DFT results

Si–O bond cleavage in the titanium silicate cluster model Si(OH)₃–OTi(OH)₃ by F⁻ in aqueous solution, extra explicit waters: 3, etchant: 1 M, mechanism: associative by ωB97M-V/C-PCM//B3LYP-D4 (remark: this method missed its lab check; includes the metal's uptake of water; the metal may hold too few waters; forms with a further bridge, which can be much lower, were left out) → Gibbs energy of the reactant complex relative to the separated reactants (25 °C) -14.1 kJ/mol, Gibbs energy of the first transition state relative to the separated reactants (Si-F forms, 25 °C) 25.0 kJ/mol, Gibbs energy of the intermediate relative to the separated reactants (adduct, 25 °C) -7.4 kJ/mol, Gibbs energy of the second transition state relative to the separated reactants (Si-O breaks, 25 °C) 28.1 kJ/mol, Gibbs energy of the product complex relative to the separated reactants (25 °C) 0.2 kJ/mol